{"compound": "GePb2Sn", "space_group": "Pmm2, orthorhombic", "system": "under 4.5 GPa", "method": "HSEsol", "DOS near E_F (about ±0.2 eV) [states/eV per atom]": 0.126}
{"compound": "TiMo5", "space_group": "Cmmm", "method": "r2SCAN meta-GGA", "DOS near E_F (about ±0.2 eV) [states/eV per atom]": 0.444}